At the PBEsol+D3(BJ) level, RbLi2As (R-3m) shows a m_e* of 0.18 m₀. According to PBEsol, InAlO3 (R3c, #161) has a m_e* of 0.28 m₀. At the r²SCAN+D3(BJ)-ATM level, ordered Mg0.4Cd0.2Hg0.2Zn0.2S (Cm, #8) shows a m_e* of 0.22 m₀. At the r²SCAN+D3(BJ) level, ordered SnS0.5Se1.5 (C2/m, #12) (remark: doubtful) shows a m_e* of 0.36 m₀. According to PBEsol, MgPb2S2Se (Immm, #71) has a m_e* of 0.22 m₀. According to r2SCAN, Li2Ca4PNSe2 (I4/mmm) has a m_e* of 0.32 m₀. At the HISS level, B2Al2NAs3 (C2, #5) shows a m_e* of 0.28 m₀. According to PBEsol, Pb4Mg3Se2Te5 (R3m, #160) has a m_e* of 0.61 m₀. According to LMBJ, B4P2AsSb (P3m1, #156) has a m_e* of 0.39 m₀. According to optB88-vdW, Zr2SnPtS8 (P3m1, #156) has a m_e* of 0.60 m₀. At the r²SCAN+D3(BJ) level, ordered Ga0.5Al0.5Te (P-6m2, #187) shows a m_e* of 0.40 m₀. At the vdW-DF3-opt1 level, Cu2AlBSe4 (I-4, #82) shows a m_e* of 0.13 m₀. At the WC level, ordered Hg0.5Zn0.5S0.5Te0.5 (I212121, #24) (remark: doubtful: the gap is so narrow that the bands may be inverted) shows a m_e* of 0.03 m₀. At the PBEsol level, ordered Ca2SnSe2.5S0.5 (C2, #5) (remark: doubtful) shows a m_e* of 0.15 m₀. At the PBEsol level, Rb4Au4SeS3 (Imm2) shows a m_e* of 0.39 m₀. At the r2SCAN level, Lu3NbO7 (Cmcm, #63) (remark: doubtful) shows a m_e* of 2.20 m₀.